Simulation summary

4H-SiC, interstitial titanium, net magnetization 3 μB (q = +1), 2 μB (q = 0); HISS + one-dimensional multiphonon theory with HSE06 coupling (remark: the spin is unsure; from an extrapolated curve; such values missed their lab check badly, and real capture can be far faster); electron capture cross section by direct multiphonon emission at 300 K for the defect in charge state +1 1.5e-14 cm²
Pd1 Y1 Zn1 [Pnma], relaxed using the r2SCAN functional, b the shortest axis and c the longest; LAK; Fermi velocity averaged over the Fermi surface 5.72 ×10⁵ m/s
reaction TaClBr3(g) + e⁻ → TaClBr2⁻(g) + Br(g); r2SCAN-D4//ωB97X-D3(BJ) (remark: not checked against measurements); thermochemical onset at 0 K 2.37 eV
one Ni atom on free-standing pristine monolayer 1T-PtS2; RPBE on r2SCAN+rVV10 geometries (remark: the same calculation in r2SCAN+rVV10 missed its lab check; may not be converged); transition-state energy for penetration relative to the free atom 0.02 eV
CoH(PF2)(PF3)(ads) → Co(PF2)(PF3)(ads) + H(ads) on CoAl(110) with mixed Al/Co termination; harmonic transition-state theory on optB88-vdW//rev-vdW-DF2 (remark: the same calculation in rev-vdW-DF2 missed its lab check on barriers); log10 of the forward rate coefficient in s⁻¹ at 200 °C 12.2; log10 of the forward rate coefficient in s⁻¹ at 300 °C 12.4; log10 of the forward rate coefficient in s⁻¹ at 400 °C 12.6; base-10 logarithm of the per-site reverse rate constant in s⁻¹ at 300 °C and unit coverages 12.1
a-Si3N4 with 4.3 NH2/nm² and 4.3 NH/nm², tricarbonyl(trimethylenemethane)ruthenium adsorbed on a full inhibitor layer of acetic acid (bound by AcOH + NH2* → C2H3O2* + NH3; 4.3 per nm²), less one molecule per cell,, slab cell with a surface area of 1.16 nm²; optB88-vdW//r2SCAN+rVV10 (remark: not checked against measurements; one patch of a glass that a learned potential made; the slab has a lower form); ΔE_ads for the molecularly adsorbed state (negative = stable) -0.84 eV
a-HfO2 slab with 6.7 surface OH per nm², 2,2,6,6-tetramethyl-3,5-heptanedione (enol) adsorbed, in-plane cell area 2.39 nm², pressure of the gas 10 Pa; transition-state theory on ωB97M-V//r2SCAN+rVV10 (remark: not checked against measurements; one patch of a glass that a learned potential made); log₁₀ of the equilibrium fractional surface coverage of the undissociated molecule at 250 °C, reactions excluded 0.0
gas-phase dissociative ionization e⁻ + InF3(NCMe) → InF2(NCMe) + F⁺ + 2 e⁻, NCMe: acetonitrile; B2GP-PLYP-D3(BJ)//ωB97X-D3(BJ) (remark: not checked against measurements); thermochemical onset at 0 K 22.15 eV
W(NtBu)2(NMe2)2 adsorbed on α-cristobalite SiO2(101) with 4.9 single silanols per nm², molecular adsorbate, areal density 0.61 nm⁻²; ωB97M-V//r2SCAN+rVV10 (remark: the same calculation in r2SCAN+rVV10 missed its lab check); energy of adsorption, negative when adsorption is favorable -1.06 eV
(0001) surface of ruthenium with every fcc hollow occupied by one hydrogen atom, N atom (in C6H16N, which has no bond to the surface; bonded to H and 3 C) of reacted NEt3 (turned into C6H16N (with H from the slab, with no bond to the surface)), areal coverage of 0.99 per square nanometer; r2SCAN on r2SCAN+rVV10 geometries (remark: other products may be lower; the hole is probably overscreened in this small cell; a charge-transfer final state, so the main line may lie higher); Bader charge on N in the core-hole state, including the charge of the hole -1.16 e; screening electrons gained by the adsorbate with the core hole (Bader count, which overstates charge transfer) 0.44
tetragonal Pt2Si; RPBE + Boltzmann transport (remark: the same calculation in r2SCAN missed its lab check); electron mean free path λ along a at 295 K, from the ρλ product and the phonon-limited resistivity 33.2 nm; electron mean free path λ along c at 295 K, from the ρλ product and the phonon-limited resistivity 17.2 nm; current-weighted electron mean free path along the a axis at 295 K 36.3 nm; current-weighted electron MFP along c at 295 K 25.5 nm
yttrium-doped HfO2, monoclinic P21/c polymorph, 6.25% cation-site substitution, 1.56% of O sites vacant as compensation, in-plane lattice fixed to the polar phase's (001) plane at -1% biaxial strain, most stable orientation of this phase, one Hf30Y2O63 special quasirandom structure; r2SCAN+rVV10; cell angle beta 98.3 degrees; cell volume normalized per cation site 33.96 Å^3; σ∥ (mean in-plane stress, tensile positive) -5.3 GPa
the gas-phase dissociative electron attachment e⁻ + Cu(CNMe) → Cu + CNMe⁻ (as loosely held pieces), CNMe: methyl isocyanide; CCSD(T)//ωB97X-D3(BJ) (remark: not checked against measurements); thermochemical onset at 0 K 1.00 eV
rhombohedral YOF [R-3m], zinc dopant on an yttrium site; r2SCAN with HSE06 band edges (remark: the host's gap may be too narrow; the carriers probably lie mostly on the host's atoms; this method missed its lab check); transition level (+/−) above Ev 1.39 eV; transition level (+/−) below Ec 5.25 eV
gas-phase reaction W(CO)5(SMe2) → W(CO)4(SMe2) + CO; CCSD(T)//PBE0-D3(BJ); bond dissociation enthalpy at 298 K 168.3 kJ mol⁻¹
amorphous GeO2, reaction Ge-O + HF → Ge-F + H-O of one molecule with one Ge-O bond, at one 1.76 Å bond picked for a low transition state, with the attacked Ge bonded to 4 O, and the leaving O to 2 Ge at an angle of 110° to the bond; r2SCAN+rVV10 (remark: a learned potential made the glass; other bonds change too); zero-point correction ΔE_ZPE for the intact molecule adjacent to the bond before reaction (vs. isolated molecule and pristine glass) 0.07 eV
Ga(NMe2)3 adsorbed on bare bixbyite In2O3(111), coverage 0.56 per nm², intact; RPBE-D3//r2SCAN+rVV10 (remark: not checked against measurements; the gap nearly closes, so it's sensitive to the cell and method; counts from the monomer, though the vapour can be largely dimers); energy of adsorption, negative when adsorption is favorable -2.75 eV
amorphous In-Ga-O with In:Ga = 3:1, O atom (neighbours In at 2.05 Å (which has 5 O), In at 2.09 Å (6 O), In at 2.25 Å (6 O), In at 2.47 Å (6 O)), defect-free melt-quenched model 1, after rearrangement to a lower-energy configuration, 1 eV broadening, energies calibrated against the measured peak of ZnO; r2SCAN with half a core hole (remark: not checked against measurements; a learned potential made the glass); O K-edge absorption cross section at the 1st of 3 peaks 0.93 Mb; peak absorption cross section at the oxygen K edge (2nd peak out of 3) 0.85 Mb; σ_abs at the 3rd of 3 O K-edge peaks 0.90 Mb
Co-doped Σ13 (431)[-111] symmetric tilt grain boundary in fcc Cu, 1 solute atom per 0.98 nm²; RPBE (remark: only its sign in r2SCAN was checked against measurements); Rice-Wang change in work of separation per solute atom, solute left in its as-cleaved position (negative if embrittling) 0.26 eV
dissociation of adsorbed AlH(N(CH3)3) into adsorbed AlH and adsorbed N(CH3)3 on Rh(111); optB88-vdW//rev-vdW-DF2 (remark: the same calculation in rev-vdW-DF2 missed its lab check); activation energy from the adsorbed reactant 1.10 eV
amorphous InGaZnO4 (cooled at 270 K/ps), O atom (neighbours Ga at 1.88 Å (which has 4 O), Ga at 1.97 Å (5 O), In at 2.24 Å (5 O), In at 2.55 Å (6 O)), defect-free, quenched sample 3, 1 eV broadening, energy scale calibrated to ZnO's measured peak; LAK with a full core hole on r2SCAN geometries (remark: not checked against measurements; a learned potential made the glass); O K-edge absorption cross section at the 1st of 2 peaks 1.16 Mb; peak absorption cross section at the oxygen K edge (2nd peak out of 2) 0.37 Mb
gas-phase reaction SiH3(NMe2) → SiH4 + MeN=CH2; CCSD(T)//PBE0-D3(BJ) (remark: not checked against measurements); single-step enthalpy barrier at 298 K 330.3 kJ mol⁻¹
reaction SiF* + H* → HF* + Si* on Si-terminated C54-TiSi2(111); RPBE//rev-vdW-DF2 (remark: a lower path, on which other bonds change too, may exist); activation energy relative to the separately adsorbed reactants 1.63 eV
the reaction C2H5* + O* → C2H4* + OH* on Mo(111); r2SCAN+rVV10//rev-vdW-DF2 (remark: not checked against measurements); ΔE_rxn (species adsorbed separately) 0.23 eV